DFT results

Task: estimate the constrained RPA (on r²SCAN's bands without spin) result for TbCrO₄ (I4₁/amd, #141).
Answer: cRPA Hund's coupling J for the frontier d bands 0.39 eV, energy needed to transfer an electron from one ion to another, normalized by its orbitals' broadening from hopping 4.02, frontier d-band interaction-to-bandwidth ratio U/W (cRPA) 3.57 and constrained-RPA on-site interaction U for the frontier d manifold 3.8 eV

Task: estimate the constrained RPA (on PBEsol's bands without spin) result for CaVSiO5 (C2/c).
Answer: cRPA Hund's coupling J for the frontier d bands 0.41 eV, energy needed to transfer an electron from one ion to another, normalized by its orbitals' broadening from hopping 2.50, frontier d-band interaction-to-bandwidth ratio U/W (cRPA) 1.87 and constrained-RPA on-site interaction U for the frontier d manifold 3.5 eV